With RPBE at r2SCAN's lattice, we obtain for H at an interstitial site paired with Zr replacing Si (H(i)–Zr(Si)) in alpha-quartz O2Si (C1-symmetric defect with net charge -1) a bond length H-Si (at the defect, 72-site cell, one k-point) of 1.685 Å.